Calculations on Pt₅Ba (#191) with r2SCAN yield a total magnetic moment per atom of 0.0 μB/atom.

Calculations on GaIrTaLi (#216) with MPB, on r²SCAN with the gap of HSE06 yield a min. pitch of two adjacent waveguides operating at 1550 nm of 773 nm.

With r2SCAN, we obtain for Co4Al2O9 (P-3c1) a theoretical density of 5.66 g/cm3, a signed distance to the hull of all other phases (positive above) of 33 meV/atom and a cohesive energy per atom of 5.40 eV per atom.

Calculations on BeErRbCl₆ (#143) with HSE06 (remark: 4f levels left out) yield a theoretical energy gap of 6.2 eV.

Calculations on InIr₆HfB (#216) with PBEsol yield a heat of formation of -0.5 eV per atom.

Calculations on Li2Cu4TaVS8 (P-42m) with HSE06 yield a theoretical density of 3.43 g/cm3 and a signed distance to the hull of all other phases (positive above) of 13 meV/atom.

With r²SCAN+U, we obtain for La2Cu2O5 (P-1) (temperature: 300) a 4-phonon to total scattering rate ratio τ_4ph⁻¹/τ_tot⁻¹ for heat-carrying modes (phonon BTE, r2SCAN+U, 300 K) of 14.0 % and a r2SCAN+U BTE phonon MFP at 50% thermal conductivity accumulation at room temperature of 13.3 nm.

With r²SCAN+rVV10, we obtain for LiGe₃N₄ (#29) a theoretical density of 5.00 g/cm3, a signed distance to the hull of all other phases (positive above) of 25 meV/atom and a cohesive energy per atom of 4.53 eV per atom.

Calculations on LiCsS (#129) with r2SCAN yield a theoretical energy gap of 3.0 eV.

With r2SCAN, we obtain for Ga₂MgGeN₄ (#121) (temperature: 300) a c-axis κ_lat at room temperature from first-principles Boltzmann transport (r²SCAN) of 91.74 W/(m·K).

With r2SCAN, we obtain for the (114) surface of Be₃Ru (#139) a work function φ of 4.4 eV.

With PBEsol, we obtain for YCa₃O₄ (#139) (wavelength: 633, thickness: 10) an a* of 54, a CIELAB b* of 66, a CIE 1976 a,b chroma of 85, a solar absorption efficiency of a flat surface of 42 %, a visible light transmittance of a film 10 nm thick of 97 % and a spectral width of the hyperbolic region of 0.00 eV.

With r2SCAN, we obtain for AlTi₆C₄ (#63) an average volume per atom of 12 Å³ per atom.

With Eliashberg theory (on r²SCAN's linear response, with PBEsol's spin-orbit correction), we obtain for IrV₆Si (#210) a r2SCAN superconducting coherence length in the clean limit, including any spin-orbit correction of 68 nm, a λ⟨ω²⟩ (r2SCAN, with any SOC correction) of 425 meV² and an α²F-weighted log-average phonon energy from r2SCAN, including any correction for SOC of 26.4 meV.

With r²SCAN+U with the gap of HSE06, with independent particles, we obtain for Nb₂Ti₂Cu₃O₁₂ (#201) a film extinction coefficient at 193 nm of 1.69 and a refractive index n of the film at 193 nm of 1.99.

Calculations on the (121) surface of thionyl fluoride (#31) with r²SCAN+rVV10 yield an E_surf of 0.2 J m⁻².

With AMSET without the carriers' screening of phonons (r²SCAN's bands fitted to HSE06's, without spin-orbit coupling), we obtain for FeOCl-type zirconium nitride iodide (temperature: 300, bands: hse06, carriers: electrons, doping: 18) an n-type Seebeck coefficient S (n = 10¹⁸ cm⁻³, T = 300 K, AMSET) of -429 μV K⁻¹, an AMSET power factor at room temperature and optimal electron doping of 4.5 μW/(cm K²), an n-type PF_max at room temperature (AMSET, best axis) of 7.2 μW/(cm K²), an n-type power factor anisotropy at room temperature (AMSET, best-axis peak over worst-axis value at the same doping) of 1000 and a peak n-type ZT at room temperature with an assumed lattice thermal conductivity of 0.13.

With r2SCAN, we obtain for Ir₂Ba (#227) a total magnetic moment per atom of 0.2 μB/atom.

With r2SCAN, we obtain for Fe₄SrRbP₄ (#123) a shear modulus G of 31 GPa and a modulus of elasticity of 76 GPa.

With HSE06, we obtain for Na4CaP14 (R-3) an average volume per atom of 27 Å³ per atom.

With r2SCAN, we obtain for Au₅Si₃ (#12) an rms Fermi velocity of 5.93 10⁵ m/s, a plasma frequency along the a axis of 4.18 eV, a plasma frequency along the b axis of 3.40 eV and a c-axis plasma energy ħω_p of 2.92 eV.

With Boltzmann equation in PET-MAD, on a structure that the potential relaxed and DFT didn't, we obtain for ordered LiZnGaAs₀.₅P₁.₅ (#115) (temperature: 300) a MLIP-BTE ⟨κ_lat⟩ at room temperature of 9.40 W/(m·K), a largest principal value of the lattice thermal conductivity tensor at room temperature (machine learning interatomic potential, phonon BTE) of 10.10 W/(m·K), a Boltzmann-transport lattice thermal conductivity κ_l along the poorest-conducting direction at room temperature from a machine-learned force field of 7.99 W/(m·K), a lattice thermal conductivity anisotropy ratio κ_max/κ_min at room temperature (BTE, machine-learned potential) of 1.26, a Tr(κ_L)/3 of the isotope-pure crystal at room temperature from the phonon Boltzmann equation with an ML interatomic potential of 9.55 W/(m·K) and a MLIP-BTE average phonon linewidth normalized by frequency at room temperature of 1.76 %.

Calculations on the (211) surface of InTi₃O (#221) with r2SCAN yield an E_surf of 1.6 J m⁻².

With r2SCAN, we obtain for ZnCa₄Si₇ (#156) a shear modulus G of 40 GPa and a modulus of elasticity of 98 GPa.